Calculations on pyrite-type ruthenium disulphide (at 3 GPa) with GLLB-SC (remark: doubtful) yield a direction-averaged hole mass m$_{h}$ (harmonic mean) of 1.020 m_0. Calculations on InGa$_{2}$P$_{3}$ [P3m1] (+1% (0001) biaxial strain) with GLLB-SC yield a direction-averaged hole mass m$_{h}$ (harmonic mean) of 0.242 m_0. With optB88-vdW, we obtain for CdZnTe2 [P3m1] a direction-averaged hole mass m$_{h}$ (harmonic mean) of 0.189 m_0. Calculations on ScInAl$_{2}$N$_{4}$ [Pm] (+2.4% axial strain in the [010] direction) with PBE (remark: doubtful) yield a direction-averaged hole mass m$_{h}$ (harmonic mean) of 1.224 m_0. With WC, we obtain for TlAg3Se2 [C2/m] (-2.4% biaxial strain in the (001) plane, other dimensions held) (remark: doubtful) a direction-averaged hole mass m$_{h}$ (harmonic mean) of 0.245 m_0. With RPBE, we obtain for In2GaAlO6 [R3] (at 2 GPa) a direction-averaged hole mass m$_{h}$ (harmonic mean) of 1.985 m_0. With AM05, we obtain for CaSrSn2O6 [P4/mmm] (remark: doubtful) a direction-averaged hole mass m$_{h}$ (harmonic mean) of 1.032 m_0. With LDA, we obtain for CsKMgSe$_{2}$ [P$\bar{4}$m2] (at 3 GPa) (remark: doubtful) a direction-averaged hole mass m$_{h}$ (harmonic mean) of 1.114 m_0. Calculations on Zn$_{4}$Te$_{3}$S [P$\bar{4}$3m] (-2.4% equibiaxial strain in (001), other strain components zero) with PBE+D3(BJ) yield a direction-averaged hole mass m$_{h}$ (harmonic mean) of 0.219 m_0, an energy difference ΔE with respect to the unstrained lattice of 11.34 meV per atom and an average in-plane stress (tensile positive) of -3.260 GPa. Calculations on Mo$_{4}$S$_{7}$Se [P3m1] (-1% (0001) biaxial strain) with LDA yield a direction-averaged hole mass m$_{h}$ (harmonic mean) of 0.991 m_0. Calculations on silicon dioxide [P6$_{2}$22] (+2.4% equibiaxial strain in (10$\bar{1}$0), other strain components zero) with GLLB-SC (remark: doubtful: the differences between the cells may be largely numerical noise or rounding) yield a direction-averaged hole mass m$_{h}$ (harmonic mean) of 3.564 m_0. With PBEsol+U, we obtain for PbZnSSe [P3m1] a direction-averaged hole mass m$_{h}$ (harmonic mean) of 0.470 m_0. Calculations on Ag$_{5}$Cl$_{3}$I$_{2}$ [Immm] (+3% (001) biaxial strain) with GFN1-xTB (tight binding) (remark: doubtful) yield a direction-averaged hole mass m$_{h}$ (harmonic mean) of 0.637 m_0. Calculations on CsKTeCl6 [F-43m] (+1% uniaxial strain along [110]) with PBE (remark: doubtful) yield a direction-averaged hole mass m$_{h}$ (harmonic mean) of 2.394 m_0. With PBEsol, we obtain for AlVO4 [P63mc] (remark: doubtful) a direction-averaged hole mass m$_{h}$ (harmonic mean) of 1.971 m_0. With PBEsol, we obtain for magnesium germanium nitride [R3m] (remark: doubtful: the gap is so narrow that the bands may be inverted) a direction-averaged hole mass m$_{h}$ (harmonic mean) of 0.288 m_0. Calculations on Rb$_{3}$K$_{3}$Ag$_{2}$O$_{2}$ [Pmmm] with r2SCAN yield a direction-averaged hole mass m$_{h}$ (harmonic mean) of 1.283 m_0. With GFN1-xTB (tight binding), we obtain for AlB$_{3}$N$_{4}$ [Imm2] (at 0.5 GPa) (remark: doubtful: it relaxed to a cell whose proportions differ from the given one's by over 8%) a direction-averaged hole mass m$_{h}$ (harmonic mean) of 1.348 m_0. Calculations on MgPb$_{4}$Se$_{3}$Te$_{2}$ [Cm] ([100], [010] shear strain component = +2.25%) with PBE yield a direction-averaged hole mass m$_{h}$ (harmonic mean) of 0.206 m_0, an energy difference ΔE with respect to the unstrained lattice of 0.625 meV per atom and a τ of 0.298 GPa. With PBEsol, we obtain for Sn3GeSi2N8 [Pm] (remark: doubtful) a direction-averaged hole mass m$_{h}$ (harmonic mean) of 7.888 m_0. With PBE, we obtain for PbHfO$_{2}$S [P4/mmm] (remark: doubtful) a direction-averaged hole mass m$_{h}$ (harmonic mean) of 1.912 m_0. With r2SCAN+D3(BJ), we obtain for a 2D slab of In$_{6}$Se$_{5}$S (+2% uniaxial strain along the shortest lattice vector) (remark: doubtful) a direction-averaged hole mass m$_{h}$ (harmonic mean) of 4.257 m_0. Calculations on Sc3GaAl2N6 [P3m1] with PBEsol (remark: doubtful) yield a direction-averaged hole mass m$_{h}$ (harmonic mean) of 0.727 m_0. With PBE, we obtain for Te$_{2}$P$_{2}$O$_{9}$ [Cc] a direction-averaged hole mass m$_{h}$ (harmonic mean) of 2.435 m_0.